DFT results

With DFT-r2SCAN, we obtain for aluminum tantalate (I4₁/a, No. 88) an electrons per atom (filled shells, Al 3p) of 0.6, a band centre from the valence band top (filled shells, Al 3p) of -3.97 eV, an electrons per atom (filled shells, Ta 5d) of 2.2, a band centre from the valence band top (filled shells, Ta 5d) of -4.01 eV, an electrons per atom (filled shells, O 2p) of 5.0 and a band centre from the valence band top (filled shells, O 2p) of -2.74 eV. With DFT-r2SCAN, we obtain for V4Cr3Fe (P4/mmm) an electrons per atom (filled shells, V 3d) of 3.9, a band centre from the Fermi level (filled shells, V 3d) of -1.70 eV, an electrons per atom (filled shells, Cr 3d) of 5.2, a band centre from the Fermi level (filled shells, Cr 3d) of -1.64 eV, an electrons per atom (filled shells, Fe 3d) of 6.8 and a band centre from the Fermi level (filled shells, Fe 3d) of -2.50 eV. With DFT-r2SCAN, we obtain for Sc₂InS (R3m, No. 160) an electrons per atom (filled shells, Sc 3d) of 1.9, a band centre from the Fermi level (filled shells, Sc 3d) of -2.25 eV, an electrons per atom (filled shells, In 5s) of 1.3, a band centre from the Fermi level (filled shells, In 5s) of -5.14 eV, an electrons per atom (filled shells, In 5p) of 2.3 and a band centre from the Fermi level (filled shells, In 5p) of -1.92 eV. Calculations on CaHfAsP (R3m, No. 160) with DFT-r2SCAN yield an electrons per atom (filled shells, Hf 5d) of 2.8, an electrons per atom (filled shells, As 4s) of 1.6, a band centre from the Fermi level (filled shells, As 4s) of -10.61 eV, an electrons per atom (filled shells, As 4p) of 4.3, a band centre from the Fermi level (filled shells, As 4p) of -2.47 eV and an electrons per atom (filled shells, P 3p) of 4.3.